DFT results

Crystal & Case & Theory & Remark & Result \\
\hline
oxygen vacancy (V_O) close to the interface between amorphous ZrO2 and amorphous Al2O3 & 0.1 Å from interface 1 on the amorphous Al2O3 side & TASK & one site in one model; the same calculation in HSE06 missed its lab check & trap energy E_T − E_V for the -1/-2 transition, with respect to the a-ZrO2 valence band 4.60 eV \\
oxygen vacancy (V_O) close to the interface between amorphous ZrO2 and amorphous SiO2 & a-ZrO2 side, 4.7 Å from interface 2, site with 2 Zr nearest neighbors & HISS & one site in one model; a metastable level in HSE06; the glass itself may hold the carrier; the same calculation in HSE06 missed its lab check & trap energy E_T − E_V for the +1/0 transition, with respect to the a-ZrO2 valence band 4.91 eV \\